Calculated properties

YCu₄Al₈ (I4/mmm, no. 139)
functional: revTPSS
electronic density of states near the Fermi level (within about 0.4 eV): 0.273 states/eV per atom

Pb₂TiSnO₆ (I4mm, no. 107)
functional: PBE
conduction-band effective mass: 0.33 m0

NaReO4 (I41/a)
functional: PBE
cell volume per atom: 15.0 Å3/atom

CoPt₂Cu (Pmmm, no. 47)
functional: SCAN
net magnetic moment μ: 0.67 μ_B/atom